Simulation summary

## Pt4CoCuAl6 (I4/mmm), -0.5% biaxial strain in the (001) plane
PET-OMAD-S (machine-learned potential) results
mean atomic volume: 13.6 A^3/atom